DFT results

tungsten (Im3̄m, #229), uniaxial strain ⊥ (110), zero transverse strain | r2SCAN meta-GGA | length of the most stretched W–W bond at 15% tensile strain: 3.023 Å | length of the most stretched W–W bond at 18% tensile strain: 3.081 Å | length of the most stretched W–W bond at 21% tensile strain: 3.138 Å
gas-phase dissociative electron attachment e⁻ + SiMe2F(NHSiMe3) → SiMe2F + NHSiMe3⁻ | r2SCAN-D4//ωB97X-D3(BJ) (remark: not checked against measurements) | 0 K thermochemical threshold energy: 3.18 eV
a Si vacancy near the interface of SiO2 on the polar faces of 4H-SiC, 6.4 Å into the 4H-SiC from interface 2, the C face, (000-1), of 4H-SiC against SiO2, at a site bonded to 4 C | r2SCAN meta-GGA (remark: one site in one model; the same calculation in HSE06 missed its lab check) | Hubbard U of the defect level, U_eff, with q = -2 as the middle charge state: 0.34 eV | Hubbard U of the defect level, U_eff, with q = -3 as the middle charge state: 0.47 eV
NH₂/NH₃-terminated AlN(0001), with NH₂ on 3/4 and NH₃ on 1/4 of the topmost Al atoms, reaction N-H* + MoOF4 → N-MoF4(OH)*, at a gas pressure of 10 Pa, in a 1.00 nm² simulation cell | transition-state theory on ωB97M-V//r2SCAN+rVV10 (remark: r2SCAN+rVV10 missed its lab check on sticking probabilities; a lower path may exist; includes a surface proton's move; other bonds change too; the polar slab has an unscreened field; with estimated vibrations) | log10 of the forward rate constant from the adsorbed state (s⁻¹) at 250 °C: 5.3